r2SCAN+D3(BJ) run on InMg2NaSe2S2 in Fmm2 (remark: doubtful: it includes the strain energy of another functional's geometry) finished: energy of mixing from NaMg2InSe4 and NaMg2InS4 in the I-42m structure = 3.394 meV/atom
r2SCAN+D3(BJ) run on InMg2NaSe3S in Cm (remark: doubtful: it includes the strain energy of another functional's geometry) finished: energy of mixing from NaMg2InSe4 and NaMg2InS4 in the I-42m structure = 1.568 meV/atom